alpha-Zn₃(PO₄)₂ in C2/c | r²SCAN | effective mass of electrons: 0.46 m0
Cs₃Ac₂NpSe₆ in C2/m | r2SCAN+rVV10 | effective mass of electrons: 0.54 m0
CdGaON in Pca2₁ | r²SCAN | effective mass of electrons: 0.16 m0
GdTeI in Pmmn | r2SCAN+rVV10 | effective mass of electrons: 1.80 m0
CuAlP₂Se₆ in R3 | r2SCAN+rVV10 | effective mass of electrons: 0.21 m0
spinel Y₂ZnS₄ | r²SCAN | effective mass of electrons: 0.28 m0
LiMgAs in F-43m | r²SCAN | effective mass of electrons: 0.31 m0
Rb₂Sc₂ZrTe₆ in C2/m | r2SCAN+rVV10 | effective mass of electrons: 0.69 m0
AsI₃ in R3̄ | r2SCAN+rVV10 | effective mass of electrons: 1.20 m0
Ba₃SiO₃(PO₄)(OH) in C2 | r²SCAN | effective mass of electrons: 0.79 m0
HgMo(SO₄)₂ in R3̄ | r2SCAN+U | effective mass of electrons: 3.30 m0
C₉H₈N₂O in P1̄ | r2SCAN+rVV10 | effective mass of electrons: 5.70 m0
Sr2Pa(SH)S4 in Cmc21 | r²SCAN | effective mass of electrons: 11.00 m0
C₇H₁₃N₅ in P1̄ | r2SCAN+rVV10 | effective mass of electrons: 8.40 m0
MnTiCl₆ in P3̄1m | r2SCAN+U+rVV10 | effective mass of electrons: 12.00 m0
K₂FeMo₂O₈·2H₂O in P1̄ | r2SCAN+U | effective mass of electrons: 6.50 m0
AcBiCd₂O₆ in R3 | r²SCAN | effective mass of electrons: 0.30 m0
SrTi(PO₄)₂ in C2/m | r²SCAN | effective mass of electrons: 3.30 m0
Rb₂CaMgSb₂ in P4̄m2 | r2SCAN+rVV10 | effective mass of electrons: 0.20 m0
FeSO3 in Pnma | r2SCAN+U | effective mass of electrons: 5.80 m0
1M-K₃Co(CN)₆ | r²SCAN | effective mass of electrons: 32.00 m0
Rb₃VSe₄ in I4̄3m | r2SCAN+rVV10 | effective mass of electrons: 1.30 m0
SrZrO3 in Pnma | r²SCAN | effective mass of electrons: 0.81 m0
CuInI₄ in I4̄ | r2SCAN+rVV10 | effective mass of electrons: 0.47 m0